{"formula": "amorphous SiO₂ with 4.1×10¹⁴ OH/cm²", "case": "1,2,4-triazole adsorbed, 1.45 nm² cell, gas at 10 Pa", "xc": "transition-state theory on r2SCAN+rVV10", "remark": "not checked against measurements; one patch of a glass that a learned potential made; the slab has a lower form", "log10 of the equilibrium fractional coverage by the intact molecule, ignoring reactions (250 °C)": -1.7}
{"formula": "pristine Ru(0001)", "case": "tetrakis(tert-butoxo)hafnium adsorbed on a full inhibitor layer of bis(dimethylamino)dimethylsilane (bound by SiMe2(NMe2)2 → SiC6H17N2* + ½ H2; 1.9 per nm²), 1.57 nm² cell, gas at 10 Pa", "xc": "transition-state theory on optB88-vdW//r2SCAN+rVV10", "remark": "not checked against measurements; with estimated vibrations", "log10 of the equilibrium fractional coverage by the intact molecule, ignoring reactions (250 °C)": -6.3}
{"formula": "amorphous Si₃N₄ surface with 4.3 NH₂ nm⁻² and 4.3 NH nm⁻²", "case": "2,2,6,6-tetramethyl-3,5-heptanedione (enol) adsorbed, 2.33 nm² cell, gas at 10 Pa", "xc": "transition-state theory on HSE06-D3(BJ)//r2SCAN+rVV10", "remark": "not checked against measurements; one patch of a glass that a learned potential made; the slab has a lower form", "log10 of the equilibrium fractional coverage by the intact molecule, ignoring reactions (250 °C)": -6.4}